| Compound | Symmetry | Case | Theory | Result |
|---|---|---|---|---|
| GaGeSe | R-3m | - | HSE06 | minimum vertical separation between the two lowest conduction bands near the CBM (HSE06, up to 5 eV) 1.02 eV |
| PrSn2 | Cmmm | - | r2SCAN | D_calc 7.13 g/cc; energy relative to the most stable decomposition products 71 meV/atom; DOS(E_F) 0.35 per eV per atom |
| ThTc2Si2 | I4/mmm | - | r2SCAN | shear modulus 31 GPa; Young modulus 88 GPa |
| S2N2 | P21/c | (012) surface | r²SCAN+rVV10 | surface energy per unit area 0.19 J m⁻² |